Relaxed structures from a DFT study of these cases:
- (cyclopentadienyl)tris(dimethylamido)hafnium adsorbed on a full inhibitor layer of 1,2,4-triazole (bound by triazole + OH* → C2H2N3* + H2O; 4.2 per nm²) on amorphous HfO2 with 6.7 OH per nm²
- the reaction [C2H2N3]* + HfCp(NMe2)3 → NMe2* + [C2H2N3]Hf(C5H5)(NMe2)2* (HfCp(NMe2)3 = (cyclopentadienyl)tris(dimethylamido)hafnium) at a full inhibitor layer of 1,2,4-triazole (bound by triazole + OH* → C2H2N3* + H2O; 4.2 per nm²) on amorphous HfO2 with 6.7 OH per nm²
- the reaction O-H* + HfCp(NMe2)3 → O-Hf(C5H5)(NMe2)2* + HNMe2 (HfCp(NMe2)3 = (cyclopentadienyl)tris(dimethylamido)hafnium) at a full inhibitor layer of 1,2,4-triazole (bound by triazole + OH* → C2H2N3* + H2O; 4.2 per nm²) on amorphous HfO2 with 6.7 OH per nm²
- (cyclopentadienyl)tris(dimethylamido)hafnium adsorbed on a full inhibitor layer of 1,2,4-triazole (bound by triazole + OH* → C2H2N3* + H2O; 4.2 per nm²), less one molecule per cell, on amorphous HfO2 with 6.7 OH per nm²
- the reaction O-H* + HfCp(NMe2)3 → O-Hf(C5H5)(NMe2)2* + HNMe2 (HfCp(NMe2)3 = (cyclopentadienyl)tris(dimethylamido)hafnium) at a full inhibitor layer of 1,2,4-triazole (bound by triazole + OH* → C2H2N3* + H2O; 4.2 per nm²), less one molecule per cell, on amorphous HfO2 with 6.7 OH per nm²
- the reaction [C2H2N3]* + HfCp(NMe2)3 → NMe2* + [C2H2N3]Hf(C5H5)(NMe2)2* (HfCp(NMe2)3 = (cyclopentadienyl)tris(dimethylamido)hafnium) at a full inhibitor layer of 1,2,4-triazole (bound by triazole + OH* → C2H2N3* + H2O; 4.2 per nm²), less one molecule per cell, on amorphous HfO2 with 6.7 OH per nm²

They can include metastable forms and reference structures, such as a clean host or a free molecule. Learned potentials proposed many of the starting structures, and made any amorphous part.

A slab (C19H35Hf29N17O58), relaxed in r2SCAN+rVV10 with the first 49 atoms held:
158
Lattice="11.0452 0 0 -0.3012 10.8186 0 0 0 32.5" pbc="T T F"
H 3.936 6.808 6
O 4.147 7.473 6.655
H 0.503 1.544 7.021
H 2.618 3.776 7.005
O 1.034 0.885 7.479
O 1.971 3.436 7.627
H 6.892 8.544 7.691
O 1.544 9.102 7.869
O 9.528 8.735 8.066
Hf 3.057 7.979 8.209
H 4.377 10.627 8.22
O 2.018 6.307 8.3
O 4.565 9.685 8.312
O 6.901 8.257 8.61
Hf -0.088 9.996 8.559
O 10.165 4.413 8.75
Hf 2.333 1.742 8.914
O 4.261 1.958 8.916
Hf 1.026 4.792 8.981
H 6.879 6.044 8.958
O 9.872 0.572 9.287
O 6.962 5.309 9.578
O 7.571 2.533 9.751
Hf 8.725 8.243 9.782
O 1.72 0.124 9.932
Hf 5.617 9.168 10.042
O 1.548 3.061 10.13
Hf 8.717 4.309 10.109
O 3.958 7.954 10.117
Hf 5.618 2.347 10.356
O 9.403 6.454 10.389
O 10.53 9.066 10.431
O 5.564 0.263 10.567
Hf 8.797 1.012 10.78
O 7.66 9.826 10.836
O 0.983 5.385 10.872
O 5.046 4.194 10.951
O 6.887 7.56 10.973
O 9.74 2.813 11.216
Hf 6.206 5.764 11.69
O 1.466 8.172 11.661
Hf 0.733 10.249 11.7
Hf -0.152 6.857 11.828
Hf 0.517 3.438 11.92
O 7.726 4.499 11.956
O 4.279 2.079 12.061
O 6.846 1.814 12.203
Hf 3.387 7.977 12.179
O 5.192 9.052 12.168
O 9.99 0.153 12.199
O 1.016 1.472 12.304
O 4.157 6.111 12.343
O 10.316 5.043 12.613
O 2.847 10.193 12.57
Hf 5.124 0.294 12.704
Hf 4.024 3.989 12.68
O 9.349 8.086 12.756
Hf 7.331 8.708 12.785
O 2.169 3.879 13.338
O 6.702 6.858 13.446
Hf 7.452 3.144 13.576
O 6.631 10.458 13.613
O 5.666 4.19 13.672
O 0.432 9.883 13.67
Hf 10.751 1.041 13.907
O 0.369 6.872 13.912
O -0.064 3.111 14.043
O 8.835 1.719 14.145
O 2.965 8.144 14.238
O 8.27 4.78 14.635
Hf 10.295 5.08 14.642
O 4.328 0.359 14.678
Hf 10.116 8.543 14.682
Hf 2.206 10.073 14.727
O 7.89 8.66 14.888
O 1.547 1.137 15.017
O 6.597 1.998 15.113
H 5.631 4.946 15.233
Hf 7.933 0.226 15.25
Hf 1.779 3.151 15.257
Hf 7.499 6.57 15.296
O 9.588 10.464 15.258
Hf 1.858 6.893 15.478
O 1.025 5.014 15.646
O 9.519 6.783 15.657
O 0.847 8.674 15.778
O 3.68 3.046 15.864
O 3.499 5.916 15.93
O 5.986 5.412 16.027
Hf 4.995 1.594 16.182
N 9.99 3.663 16.549
N -0.011 2.771 16.72
H 7.91 3.408 16.73
O 6.17 10.802 16.678
C 8.893 2.972 16.8
C 10.467 1.615 17.041
N 2.549 10.322 16.987
N 9.121 1.672 17.074
H -0.004 0.721 17.214
N 7.091 7.309 17.438
N 3.778 0.348 17.537
H 6.151 10.244 17.464
Hf 4.407 5.477 17.566
N 1.764 6.944 17.713
H 8.617 8.751 17.691
H 0.812 9.477 17.824
C 7.655 8.373 18.006
C 1.671 10.102 17.972
N 5.879 2.57 18.086
N 5.888 7.142 18.092
N 5.983 3.927 18.281
H 10.782 7.159 18.25
N 2.93 7.1 18.426
C 0.773 7.212 18.556
C 3.399 0.557 18.799
H 0.28 4.456 18.785
C 6.767 2.029 18.942
O 3.391 4.405 18.863
H 6.928 0.965 19.016
C 5.832 8.135 18.981
N 6.908 8.931 18.967
N 1.973 10.725 19.11
C 6.923 4.082 19.211
H 0.694 1.865 19.421
H 3.932 1.221 19.469
H 7.235 5.057 19.558
C 2.523 7.471 19.646
H 4.988 8.284 19.631
N 7.435 2.928 19.657
C 0.368 4.052 19.782
N 1.196 7.557 19.774
C 0.587 2.689 20.109
H 3.202 7.681 20.454
Hf 2.664 3.941 20.659
H 5.117 5.56 20.768
C 0.33 4.785 20.992
H 0.219 5.856 21.075
N 3.752 2.357 21.428
H 2.501 0.654 21.452
C 0.665 2.586 21.516
H 5.455 3.622 21.52
H 4.725 7.065 21.615
H 4.21 0.319 21.692
H 5.809 1.917 21.664
C 4.658 5.965 21.676
N 3.283 5.528 21.824
C 3.404 1.037 21.917
C 5.077 2.689 21.934
H 0.814 1.679 22.077
C 0.514 3.875 22.059
H 5.292 5.67 22.524
H 2.721 7.372 22.688
C 2.666 6.29 22.889
H 3.278 1.029 23.011
H 5.082 2.78 23.032
H 1.617 6.034 23.008
H 0.543 4.118 23.111
H 3.172 6.121 23.851

A slab (C21H42Hf29N18O58), relaxed in r2SCAN+rVV10 with the first 49 atoms held:
168
Lattice="11.0452 0 0 -0.3012 10.8186 0 0 0 32.5" pbc="T T F"
H 3.936 6.808 6
O 4.147 7.473 6.655
H 0.503 1.544 7.021
H 2.618 3.776 7.005
O 1.034 0.885 7.479
O 1.971 3.436 7.627
H 6.892 8.544 7.691
O 1.544 9.102 7.869
O 9.528 8.735 8.066
Hf 3.057 7.979 8.209
H 4.377 10.627 8.22
O 2.018 6.307 8.3
O 4.565 9.685 8.312
O 6.901 8.257 8.61
Hf -0.088 9.996 8.559
O 10.165 4.413 8.75
Hf 2.333 1.742 8.914
O 4.261 1.958 8.916
Hf 1.026 4.792 8.981
H 6.879 6.044 8.958
O 9.872 0.572 9.287
O 6.962 5.309 9.578
O 7.571 2.533 9.751
Hf 8.725 8.243 9.782
O 1.72 0.124 9.932
Hf 5.617 9.168 10.042
O 1.548 3.061 10.13
Hf 8.717 4.309 10.109
O 3.958 7.954 10.117
Hf 5.618 2.347 10.356
O 9.403 6.454 10.389
O 10.53 9.066 10.431
O 5.564 0.263 10.567
Hf 8.797 1.012 10.78
O 7.66 9.826 10.836
O 0.983 5.385 10.872
O 5.046 4.194 10.951
O 6.887 7.56 10.973
O 9.74 2.813 11.216
Hf 6.206 5.764 11.69
O 1.466 8.172 11.661
Hf 0.733 10.249 11.7
Hf -0.152 6.857 11.828
Hf 0.517 3.438 11.92
O 7.726 4.499 11.956
O 4.279 2.079 12.061
O 6.846 1.814 12.203
Hf 3.387 7.977 12.179
O 5.192 9.052 12.168
O 9.988 0.191 12.219
O 1.033 1.488 12.347
O 4.16 6.124 12.381
O 2.828 10.205 12.535
O 10.325 5.051 12.634
Hf 5.143 0.286 12.685
Hf 3.98 3.936 12.734
O 9.357 8.105 12.791
Hf 7.326 8.715 12.811
O 2.065 4.058 13.165
O 6.735 6.863 13.475
Hf 7.582 3.098 13.571
O 5.822 4.356 13.557
O 6.611 10.436 13.644
O 0.444 9.892 13.686
Hf 10.755 1.044 13.947
O 0.381 6.925 13.924
O -0.022 3.128 14.136
O 2.955 8.237 14.226
O 8.866 1.72 14.314
H 5.777 4.724 14.5
O 4.252 0.42 14.593
O 8.371 4.747 14.645
Hf 10.376 5.119 14.648
O 3.877 3.098 14.672
Hf 10.098 8.561 14.717
Hf 2.202 10.133 14.708
O 7.892 8.636 14.95
O 1.549 1.181 15.091
O 6.595 2.132 15.113
Hf 1.869 3.2 15.124
O 9.616 10.469 15.213
Hf 7.536 6.505 15.313
Hf 7.919 0.152 15.39
Hf 1.872 6.998 15.438
O 1.192 5.079 15.55
O 3.654 6.17 15.704
O 9.552 6.771 15.701
Hf 4.869 1.798 15.947
O 6.126 5.175 15.936
O 0.864 8.703 15.853
O 6.077 0.079 16.402
N 10.272 3.944 16.722
N 0.251 3.056 16.924
O 3.302 3.38 16.948
H 5.422 10.177 16.924
Hf 4.544 5.226 17.046
N 2.603 10.424 17.03
H 10.553 0.161 17.297
N 3.677 0.634 17.494
N 8.165 10.7 17.464
N 7.111 6.927 17.577
N 1.889 6.749 17.744
H 2.968 3.15 17.825
C 9.569 3.96 17.83
H 7.72 1.695 17.94
N 5.888 2.787 17.915
H 8.698 4.582 17.959
N 5.813 6.813 18.029
H 1.124 9.279 17.99
H 9.803 9.446 18.023
C 9.52 10.516 17.952
C 0.088 2.581 18.142
H 6.627 9.385 18.143
C 1.863 10.051 18.079
H -0.04 7.34 18.334
C 7.067 2.437 18.406
N 2.869 6.054 18.407
C 7.237 10.23 18.481
H 0.724 1.819 18.569
C 0.878 6.839 18.602
C 7.823 7.27 18.644
H 8.884 7.448 18.585
N 5.411 3.796 18.744
H 6.828 0.182 18.815
C 3.362 0.786 18.781
N 10.063 3.12 18.775
H 9.949 0.111 18.965
N 2.114 10.753 19.191
C 5.864 7.129 19.328
H 3.848 1.519 19.411
H 7.766 9.892 19.37
N 7.389 3.131 19.519
C 2.362 5.794 19.615
C 6.342 3.958 19.676
N 1.12 6.26 19.785
N 7.092 7.403 19.762
H 4.978 7.138 19.947
H 1.39 3.165 20.151
H 2.919 5.256 20.371
H 6.279 4.675 20.48
H 9.398 5.577 20.859
H 6.341 0.448 20.979
H 0.712 0.705 20.976
Hf 9.297 2.811 20.991
C 0.84 2.921 21.044
N 8.322 1.065 21.437
H 7.878 9.781 21.355
C 0.459 1.631 21.474
H 9.524 10.396 21.504
H 6.48 2.115 21.57
C 6.883 1.109 21.673
H 8.031 6.309 21.674
C 8.812 5.55 21.792
C 8.494 10.563 21.816
H 0.51 4.937 21.898
C 0.394 3.868 21.988
N 8.261 4.232 22.035
H 9.491 5.873 22.6
H 6.653 0.767 22.692
C 10.837 1.79 22.716
H 8.43 10.408 22.904
C 10.796 3.162 23.028
H 10.433 0.998 23.325
C 7.576 4.166 23.299
H 6.696 4.827 23.317
H 7.237 3.15 23.509
H 10.333 3.6 23.899
H 8.222 4.483 24.136

A slab (C19H41Hf29N15O59), relaxed in r2SCAN+rVV10 with the first 49 atoms held:
163
Lattice="11.0452 0 0 -0.3012 10.8186 0 0 0 32.5" pbc="T T F"
H 3.936 6.808 6
O 4.147 7.473 6.655
H 0.503 1.544 7.021
H 2.618 3.776 7.005
O 1.034 0.885 7.479
O 1.971 3.436 7.627
H 6.892 8.544 7.691
O 1.544 9.102 7.869
O 9.528 8.735 8.066
Hf 3.057 7.979 8.209
H 4.377 10.627 8.22
O 2.018 6.307 8.3
O 4.565 9.685 8.312
O 6.901 8.257 8.61
Hf -0.088 9.996 8.559
O 10.165 4.413 8.75
Hf 2.333 1.742 8.914
O 4.261 1.958 8.916
Hf 1.026 4.792 8.981
H 6.879 6.044 8.958
O 9.872 0.572 9.287
O 6.962 5.309 9.578
O 7.571 2.533 9.751
Hf 8.725 8.243 9.782
O 1.72 0.124 9.932
Hf 5.617 9.168 10.042
O 1.548 3.061 10.13
Hf 8.717 4.309 10.109
O 3.958 7.954 10.117
Hf 5.618 2.347 10.356
O 9.403 6.454 10.389
O 10.53 9.066 10.431
O 5.564 0.263 10.567
Hf 8.797 1.012 10.78
O 7.66 9.826 10.836
O 0.983 5.385 10.872
O 5.046 4.194 10.951
O 6.887 7.56 10.973
O 9.74 2.813 11.216
Hf 6.206 5.764 11.69
O 1.466 8.172 11.661
Hf 0.733 10.249 11.7
Hf -0.152 6.857 11.828
Hf 0.517 3.438 11.92
O 7.726 4.499 11.956
O 4.279 2.079 12.061
O 6.846 1.814 12.203
Hf 3.387 7.977 12.179
O 5.192 9.052 12.168
O 10.008 0.167 12.211
O 1.04 1.474 12.322
O 4.169 6.116 12.367
O 10.314 5.05 12.616
O 2.838 10.204 12.552
Hf 5.12 0.283 12.68
Hf 4.005 3.937 12.789
O 9.356 8.104 12.781
Hf 7.343 8.719 12.787
O 2.095 4.037 13.208
Hf 7.595 3.119 13.515
O 6.718 6.889 13.451
O 5.829 4.342 13.589
O 6.641 10.468 13.611
O 0.445 9.887 13.7
Hf 10.806 1.038 13.936
O 0.368 6.914 13.917
O -0.029 3.117 14.063
O 8.891 1.696 14.159
O 2.955 8.186 14.231
H 5.838 4.724 14.567
O 8.312 4.766 14.601
Hf 10.309 5.104 14.639
O 4.361 0.282 14.653
Hf 10.106 8.56 14.717
Hf 2.222 10.088 14.743
O 3.91 3.088 14.861
O 7.894 8.699 14.918
O 1.611 1.172 15.036
O 6.636 2.034 15.015
Hf 7.935 0.229 15.246
Hf 1.838 3.213 15.193
Hf 7.49 6.542 15.284
O 9.607 10.482 15.301
Hf 1.853 6.916 15.429
O 3.553 5.88 15.515
O 1.024 5.062 15.618
O 9.507 6.789 15.662
O 0.869 8.667 15.849
O 6.114 5.214 15.884
Hf 4.957 1.721 15.968
N 9.986 3.686 16.532
O 6.46 0.222 16.707
N -0.012 2.809 16.714
H 7.903 3.425 16.723
C 8.891 2.999 16.816
Hf 4.458 5.044 16.946
N 2.629 10.384 17.004
N 9.133 1.713 17.138
C 10.483 1.663 17.087
O 2.804 3.535 17.054
H 0.02 0.778 17.287
N 6.784 7.259 17.322
N 3.773 0.548 17.449
H 5.961 10.446 17.444
O 5.297 3.116 17.545
N 1.951 6.714 17.725
H 8.026 8.91 17.725
H 2.183 3.611 17.787
N 5.562 6.881 17.844
C 7.103 8.39 17.935
H 1.115 9.326 18.001
C 1.898 10.055 18.073
H 5.997 2.987 18.205
N 2.94 6.003 18.357
H 0.131 7.5 18.462
C 3.499 0.719 18.743
H 7.533 1.387 18.732
C 1.05 6.975 18.675
C 5.246 7.85 18.709
N 6.175 8.812 18.803
H 10.183 10.025 19.235
H 8.491 10.552 19.171
N 2.221 10.736 19.178
H 0.501 3.563 19.344
H 4.324 7.856 19.268
H 4.029 1.438 19.35
H 7.715 3.955 19.501
C 2.563 5.918 19.634
C 7.174 1.79 19.667
C 9.252 10.124 19.821
N 1.393 6.513 19.88
C 7.263 3.151 20.067
H 8.936 9.106 20.098
H 0.673 1.986 20.154
H 9.907 5.204 20.249
C 0.493 3.049 20.322
H 3.163 5.417 20.381
C 6.589 1.057 20.728
H 6.102 10.811 20.715
H 1.335 3.454 20.904
N 9.764 0.13 20.987
N 10.282 3.256 21.007
C 10.01 4.666 21.204
H 0.409 10.294 21.273
C 6.735 3.25 21.376
Hf 8.892 1.884 21.547
C 6.323 1.957 21.783
H 9.089 4.81 21.778
H 10.822 5.161 21.751
C 10.505 10.357 21.821
H 6.677 4.147 21.976
H 10.232 9.337 22.13
H 10.966 0.136 22.72
H 5.892 1.707 22.741
N 9.111 1.862 23.571
H 7.823 0.202 23.699
H 10.457 3.447 23.813
C 8.384 0.881 24.349
C 9.906 2.725 24.416
H 9.068 0.261 24.948
H 7.669 1.345 25.047
H 10.636 2.146 25.003
H 9.285 3.279 25.136

A slab (C19H41Hf29N15O59), relaxed in r2SCAN+rVV10 with the first 49 atoms held:
163
Lattice="11.0452 0 0 -0.3012 10.8186 0 0 0 32.5" pbc="T T F"
H 3.936 6.808 6
O 4.147 7.473 6.655
H 0.503 1.544 7.021
H 2.618 3.776 7.005
O 1.034 0.885 7.479
O 1.971 3.436 7.627
H 6.892 8.544 7.691
O 1.544 9.102 7.869
O 9.528 8.735 8.066
Hf 3.057 7.979 8.209
H 4.377 10.627 8.22
O 2.018 6.307 8.3
O 4.565 9.685 8.312
O 6.901 8.257 8.61
Hf -0.088 9.996 8.559
O 10.165 4.413 8.75
Hf 2.333 1.742 8.914
O 4.261 1.958 8.916
Hf 1.026 4.792 8.981
H 6.879 6.044 8.958
O 9.872 0.572 9.287
O 6.962 5.309 9.578
O 7.571 2.533 9.751
Hf 8.725 8.243 9.782
O 1.72 0.124 9.932
Hf 5.617 9.168 10.042
O 1.548 3.061 10.13
Hf 8.717 4.309 10.109
O 3.958 7.954 10.117
Hf 5.618 2.347 10.356
O 9.403 6.454 10.389
O 10.53 9.066 10.431
O 5.564 0.263 10.567
Hf 8.797 1.012 10.78
O 7.66 9.826 10.836
O 0.983 5.385 10.872
O 5.046 4.194 10.951
O 6.887 7.56 10.973
O 9.74 2.813 11.216
Hf 6.206 5.764 11.69
O 1.466 8.172 11.661
Hf 0.733 10.249 11.7
Hf -0.152 6.857 11.828
Hf 0.517 3.438 11.92
O 7.726 4.499 11.956
O 4.279 2.079 12.061
O 6.846 1.814 12.203
Hf 3.387 7.977 12.179
O 5.192 9.052 12.168
O 10.007 0.166 12.208
O 1.039 1.475 12.325
O 4.166 6.116 12.364
O 10.318 5.05 12.617
O 2.835 10.204 12.553
Hf 5.119 0.281 12.678
Hf 4.005 3.937 12.784
O 9.354 8.102 12.786
Hf 7.342 8.722 12.79
O 2.093 4.038 13.205
Hf 7.587 3.123 13.519
O 6.715 6.894 13.453
O 5.826 4.345 13.585
O 6.637 10.471 13.619
O 0.442 9.887 13.697
Hf 10.797 1.037 13.933
O 0.374 6.911 13.92
O 8.878 1.693 14.15
O -0.03 3.115 14.07
O 2.966 8.186 14.23
H 5.844 4.723 14.571
O 8.323 4.773 14.591
Hf 10.319 5.114 14.642
O 4.354 0.266 14.66
Hf 10.109 8.556 14.721
Hf 2.209 10.076 14.743
O 3.907 3.062 14.825
O 7.891 8.703 14.926
O 1.604 1.167 15.04
O 6.625 2.04 15.044
Hf 1.841 3.206 15.178
Hf 7.936 0.229 15.26
Hf 7.49 6.555 15.288
O 9.607 10.481 15.295
Hf 1.882 6.912 15.435
O 3.588 5.889 15.535
O 1.051 5.058 15.617
O 9.506 6.79 15.66
O 0.874 8.66 15.84
O 6.135 5.189 15.877
Hf 4.932 1.704 15.963
N 10.003 3.729 16.555
O 6.436 0.193 16.704
N -0.009 2.832 16.727
H 7.923 3.49 16.659
C 8.896 3.042 16.787
C 10.462 1.68 17.035
O 2.877 3.468 17.036
Hf 4.487 5.022 16.957
N 2.567 10.373 17.024
N 9.11 1.742 17.066
H -0.017 0.779 17.195
N 6.774 7.245 17.323
H 5.931 10.371 17.392
N 3.718 0.539 17.453
O 5.356 3.095 17.573
N 2.004 6.744 17.71
H 6.289 3.101 17.817
H 2.276 3.522 17.787
H 8.036 8.853 17.87
N 5.705 6.668 17.98
H 0.943 9.44 18.008
C 7.188 8.229 18.119
C 1.741 10.156 18.05
N 2.931 5.956 18.349
H 0.105 7.433 18.341
C 1 6.878 18.582
H 9.855 9.955 18.601
C 3.354 0.836 18.694
N 2.303 0.119 19.109
C 5.576 7.368 19.11
N 6.474 8.35 19.243
H 3.87 1.577 19.279
H 10.496 0.693 19.37
C 2.407 5.695 19.552
C 9.838 10.502 19.572
H 0.972 2.613 19.7
N 1.205 6.246 19.738
H 4.812 7.148 19.836
H 8.772 10.577 19.854
H 9.892 7.941 20.057
H 3.372 8.678 20.116
H 2.915 5.093 20.293
N 10.626 9.857 20.586
H 4.907 10.636 20.69
C 1.136 2.449 20.756
C 10.013 8.593 20.938
H 3.353 2.62 20.994
H 2.034 8.348 21.227
C 3.047 8.768 21.169
C 2.38 2.443 21.429
H 9 8.73 21.352
H 10.114 2.102 21.514
Hf 1.448 0.026 21.585
N 3.073 10.137 21.626
C 0.128 2.177 21.711
H 10.617 8.052 21.665
C 4.413 10.654 21.679
H 3.696 8.116 21.779
H 4.719 0.862 22.049
H 5.054 10.055 22.345
C 2.141 2.184 22.797
C 0.752 2.021 22.971
H 9.689 10.296 23.117
N 0.685 9.813 23.302
H 2.891 2.088 23.568
C 10.382 9.84 23.829
H 0.254 1.79 23.9
H 2.602 9.226 23.901
H 10.01 8.828 24.048
C 1.581 9.234 24.278
H 1.289 8.201 24.524
H 10.324 10.411 24.771
H 1.571 9.797 25.227

A slab (C19H41Hf29N15O59), relaxed in r2SCAN+rVV10 with the first 49 atoms held:
163
Lattice="11.0452 0 0 -0.3012 10.8186 0 0 0 32.5" pbc="T T F"
H 3.936 6.808 6
O 4.147 7.473 6.655
H 0.503 1.544 7.021
H 2.618 3.776 7.005
O 1.034 0.885 7.479
O 1.971 3.436 7.627
H 6.892 8.544 7.691
O 1.544 9.102 7.869
O 9.528 8.735 8.066
Hf 3.057 7.979 8.209
H 4.377 10.627 8.22
O 2.018 6.307 8.3
O 4.565 9.685 8.312
O 6.901 8.257 8.61
Hf -0.088 9.996 8.559
O 10.165 4.413 8.75
Hf 2.333 1.742 8.914
O 4.261 1.958 8.916
Hf 1.026 4.792 8.981
H 6.879 6.044 8.958
O 9.872 0.572 9.287
O 6.962 5.309 9.578
O 7.571 2.533 9.751
Hf 8.725 8.243 9.782
O 1.72 0.124 9.932
Hf 5.617 9.168 10.042
O 1.548 3.061 10.13
Hf 8.717 4.309 10.109
O 3.958 7.954 10.117
Hf 5.618 2.347 10.356
O 9.403 6.454 10.389
O 10.53 9.066 10.431
O 5.564 0.263 10.567
Hf 8.797 1.012 10.78
O 7.66 9.826 10.836
O 0.983 5.385 10.872
O 5.046 4.194 10.951
O 6.887 7.56 10.973
O 9.74 2.813 11.216
Hf 6.206 5.764 11.69
O 1.466 8.172 11.661
Hf 0.733 10.249 11.7
Hf -0.152 6.857 11.828
Hf 0.517 3.438 11.92
O 7.726 4.499 11.956
O 4.279 2.079 12.061
O 6.846 1.814 12.203
Hf 3.387 7.977 12.179
O 5.192 9.052 12.168
O 10.005 0.168 12.214
O 1.041 1.474 12.326
O 4.171 6.119 12.367
O 10.313 5.049 12.617
O 2.835 10.201 12.553
Hf 5.119 0.283 12.682
Hf 3.998 3.935 12.784
O 9.357 8.103 12.785
Hf 7.344 8.72 12.789
O 2.087 4.055 13.197
Hf 7.591 3.122 13.518
O 6.724 6.89 13.456
O 5.826 4.356 13.594
O 6.641 10.469 13.616
O 0.444 9.884 13.7
Hf 10.803 1.034 13.939
O 0.37 6.911 13.917
O -0.027 3.113 14.066
O 8.887 1.701 14.169
O 2.966 8.177 14.232
H 5.825 4.735 14.553
O 8.312 4.77 14.606
Hf 10.309 5.103 14.639
O 4.361 0.266 14.653
Hf 10.11 8.56 14.72
Hf 2.222 10.081 14.745
O 3.893 3.051 14.79
O 7.896 8.702 14.92
O 1.609 1.163 15.041
O 6.618 2.043 15.005
Hf 1.843 3.21 15.176
Hf 7.928 0.235 15.254
Hf 7.494 6.558 15.294
O 9.605 10.483 15.305
Hf 1.869 6.906 15.42
O 3.565 5.856 15.542
O 1.032 5.056 15.611
O 9.512 6.79 15.672
O 0.877 8.653 15.849
O 6.138 5.238 15.934
Hf 4.933 1.732 15.956
N 10.001 3.679 16.532
O 6.453 0.261 16.712
N 0.008 2.81 16.736
H 7.923 3.409 16.687
C 8.909 2.988 16.806
O 2.853 3.506 17.02
Hf 4.486 5.077 16.997
N 2.64 10.354 17.009
N 9.151 1.707 17.149
C 10.503 1.665 17.11
H 0.042 0.782 17.314
N 6.769 7.342 17.327
N 3.755 0.547 17.434
O 5.296 3.125 17.517
H 5.993 10.526 17.49
N 1.931 6.684 17.714
H 2.255 3.497 17.775
N 5.519 6.993 17.799
H 8.026 8.973 17.792
H 6.135 3.118 18.003
C 7.085 8.467 17.958
H 1.215 9.213 18.055
C 1.964 9.979 18.101
H -0.019 7.255 18.286
N 2.898 5.98 18.385
C 0.906 6.771 18.562
C 3.523 0.693 18.738
C 5.185 7.965 18.651
N 6.13 8.907 18.788
H 7.911 4.958 18.924
H 4.238 7.983 19.168
N 2.3 10.663 19.202
H 4.041 1.436 19.326
H 8.109 2.287 19.271
C 7.262 4.343 19.533
C 2.38 5.719 19.588
C 7.376 2.939 19.721
N 1.139 6.192 19.744
H 10.696 2.145 20.095
H 10.529 3.908 20.295
C 6.169 4.799 20.319
H 2.929 5.179 20.345
H 5.849 5.823 20.429
H 7.737 6.94 20.515
C 6.363 2.54 20.63
H 9.453 7.38 20.578
C 10.702 2.968 20.829
H 6.205 1.531 20.982
C 5.622 3.686 20.996
H 0.675 3.019 21.246
C 8.594 7.044 21.179
H 4.808 3.715 21.704
N 9.715 2.772 21.875
Hf 8.056 3.946 21.882
N 8.9 5.807 21.866
H 8.366 7.856 21.886
H 9.939 0.666 21.978
H -0.116 6.358 22.053
C 9.963 1.558 22.622
C 10.102 5.994 22.675
H 10.956 1.578 23.097
H 10.419 5.051 23.128
H 5.769 2.115 23.297
H 9.214 1.434 23.406
H 9.933 6.723 23.482
N 7.295 3.503 23.723
C 6.229 2.623 24.144
H 8.701 4.821 24.591
H 5.44 3.168 24.685
H 6.602 1.846 24.829
C 7.902 4.137 24.882
H 7.166 4.718 25.457
H 8.334 3.389 25.564
